| crystal | symmetry | method | remark | exothermicity of reaction with solid S [eV per S atom] |
|---|---|---|---|---|
| NiP | Pbca | DFT-r2SCAN | the crystal is unstable | 0.42 |